First-principles data

ordered Ba₀.₅Sr₁.₅ZrO₄ (Amm2) | r2SCAN | ⟨d_NN⟩ for Ba: 2.469 Å
BaSrZrO4 (Cmcm) | r2SCAN | ⟨d_NN⟩ for Ba: 2.537 Å